First-principles data

(11-20) face of alpha-AlF3, reaction Al(hfac)3* → Al vacancy + Al(hfac)3(g) at a top Al atom (originally bonded to 5 F), 1.39 nm² cell / ωB97M-V//r2SCAN+rVV10 (remark: not checked against measurements; a state may be metastable) / desorption energy of the etch product: 3.42 eV
dissociative electron attachment to gas-phase CoOF2 yielding O⁻ and CoF2 / B2GP-PLYP-D3(BJ)//ωB97X-D3(BJ) (remark: not checked against measurements) / thermochemical threshold energy at 0 K: 1.04 eV